{"compound": "vacancy-ordered double perovskite Cs₂HfCl₆", "method": "GGA-PBEsol", "static dielectric constant": 7}
{"compound": "pyrite-type CdO₂", "system": "-3.6% biaxial strain parallel to (110)", "method": "r2SCAN+D3(BJ)", "static dielectric constant": 9}
{"compound": "Be₂Mg₂SeTe₃", "space_group": "No. 160", "method": "r²SCAN", "static dielectric constant": 8}
{"compound": "Rb₂HfCl₄Br₂", "space_group": "No. 87", "method": "r2SCAN+D3(BJ)-ATM", "static dielectric constant": 6}